First-principles data

Q: What does GGA-PBEsol give for Si diffusion along the Σ11 [11̄0] symmetric tilt boundary with a (113) boundary plane in fcc Ir (remark: the same calculation in r2SCAN missed its lab check)?
A: The Si–V pair migration energy along [11̄0] (Ir sites) is 1.59 eV and the Si–V pair migration energy along [332̄] (Ir sites) is 2.12 eV.